1. gas-phase reaction of In(CH₃)₃ with (CH₃)₂NNH₂ to form In(CH₃N(CH₃)NH)(CH₃)₂ by proton transfer and CH₄ elimination: transition-state theory with Eckart tunneling on PW6B95-D3(BJ)//ωB97X-D3(BJ) (remark: the same calculation in ωB97M-V missed its lab check on rates) decadic logarithm of the reaction rate constant in cm³ per molecule per second at 100 °C in the high-pressure limit -24.1, decadic logarithm of the reaction rate constant in cm³ per molecule per second at 200 °C in the high-pressure limit -22.5, decadic logarithm of the reaction rate constant in cm³ per molecule per second at 300 °C in the high-pressure limit -21.3, decadic logarithm of the reaction rate constant in cm³ per molecule per second at 400 °C in the high-pressure limit -20.4
2. amorphous ternary oxide containing indium and zinc in a mole ratio of 1 to 5, In atom (bonded to 5 O at 2.06 to 2.43 Å), pristine structure from quench run 4: HSE06 on r2SCAN geometries (remark: such values missed their lab check, which had only other elements; a learned potential made the glass; the sign means little, as η is near 1) C_Q(¹¹⁵In) 260 MHz
3. H loss from Ta(CH₃)₃Cl₂* to give Ta(CH₂)(CH₃)₂Cl₂* and H* on the Al-terminated (110) facet of Al₃Ta already carrying 17.9 Ta adatoms per nm², slab area 1.4 × 10⁻¹⁴ cm² per cell: RPBE//rev-vdW-DF2 (remark: it binds differently on the clean surface) transition-state destabilization relative to the clean surface, both energies referenced to the gas (positive = less stable) -4.76 eV
4. hydroxylated α-cristobalite SiO₂(101) (single silanols, 4.9 OH/nm²), band of the twist of CH2 bonded to C and N (mixed with the rock of CH3 bonded to C; wag of CH2 bonded to C and N; 6 modes per cell) at the reacting site after the step O-H* + Hf(NEt2)4 → O-Hf(NEt2)3* + HNEt2, computational cell 1.6 nm² in area: r2SCAN+rVV10 (remark: the product may have lower forms) relative contribution of the named vibration to the band 65 %
5. O vacancy near the interface of HfO2/SiO2 on Si(001) (model 2), a-HfO₂ region, 1.1 Å from interface 3 (second interface of SiO₂ with HfO₂), 2-fold Hf, 1-fold Si coordinated: hybrid DFT (HSE06) (remark: one site in one model; one charge is only metastable; includes a wider rearrangement of the stack; not converged with the cell's size; a lower structure may be missing; this method missed its lab check) ε(+2/+1) − E_VBM, Si 1.72 eV, depth of the (+2/+1) transition level below the Si conduction band edge -0.60 eV, defect level (+2/+1) above EV of a-HfO₂ 4.55 eV, EC − Et (+2/+1, a-HfO₂) 1.00 eV, defect level (+2/+1) above EV of a-SiO₂ 5.31 eV, EC − Et (+2/+1, a-SiO₂) 2.16 eV
6. reaction MoO(OH)Br₂* + H* → MoOBr₂* + H₂O* on Si-terminated Mo₅Si₃(110): harmonic transition-state theory on RPBE//rev-vdW-DF2 (remark: only an estimate, as no saddle converged) common logarithm of the rate constant of the forward reaction in s⁻¹ per site, at 200 °C and unit coverages -4.2, common logarithm of the rate constant of the forward reaction in s⁻¹ per site, at 300 °C and unit coverages -1.0, common logarithm of the rate constant of the forward reaction in s⁻¹ per site, at 400 °C and unit coverages 1.3, log10 of the site-normalized backward rate constant in s⁻¹ at unit coverages, 300 °C 6.8
7. an extra Rh atom in amorphous HfAl2O5, charge -1, Fermi level at mid-gap, mean over cells' lowest sites: DD-PBE0 on r2SCAN geometries (remark: not checked against measurements; a learned potential made the glass; the glass settled further in some cells) solution energy referenced to the isolated Rh atom -0.64 eV
8. silicon carbodiimide nitride in Aea2, C-site Co: hybrid DFT (HSE06) distance between Co and its nearest neighbor N in the -2 charge state 1.70 angstrom, Co off-site displacement, q = -2 0.61 angstrom, distance between Co and its nearest neighbor N in the -3 charge state 1.73 angstrom, Co off-site displacement, q = -3 1.19 angstrom
9. baddeleyite (zirconium dioxide), O vacancy defect next to O-site Cl, charge 0, spin 1/2, on the O site with 3 Zr at a mean 2.09 Å and the O site with 3 Zr at a mean 2.09 Å, about C1 symmetry, nucleus: Zr with 6 O at 2.03 to 2.32 Å, 4.01 Å from the atom with the most spin: r2SCAN on HSE06 geometries spin-up minus spin-down electron count in the atom's Voronoi cell -0.043 electrons
10. the aqueous oxidation of the Ge-Si bond of GeH(SiH3)(OH)-SiH3 (a cluster model of SiGe) by HO2⁻, 3 further explicit waters, etchant at 1 mol/L, multistep oxidation: LC-ωPBE-D3(BJ)/SMD//B3LYP-D4 (remark: this method missed its lab check; ωB97M-V's barriers for Ge and SiGe are far above those from measured etch rates) Gibbs free energy of activation ΔG‡ at 25 °C for the greatest climb from the reactants or any previously reached minimum (whether or not on the path) 67.5 kJ mol⁻¹
11. surface reaction RhCl(CO)₂(ads) → Rh(CO)₂(ads) + Cl(ads) on Al/Rh-terminated RhAl(110) with 15.8 Rh adatoms per nm², slab area 1.01 × 10⁻¹⁴ cm² per cell: harmonic transition-state theory on rev-vdW-DF2 (remark: this method missed its lab check on clean surfaces' barriers; may be too fast, as any rise to the separated fragments isn't counted) log10 of the reaction probability per gas-surface collision at 300 °C 0.0
12. a single Au adatom on Co(0001) under 1.5% of biaxial tension: transition-state theory on r2SCAN+rVV10 with RPBE's prefactor (remark: not checked against measurements; only a scale, as the barrier is under 3 kT) hopping rate per path in the easiest direction at 250 °C 9.7e+10 s⁻¹, hopping rate per path in the easiest direction at 400 °C 1.6e+11 s⁻¹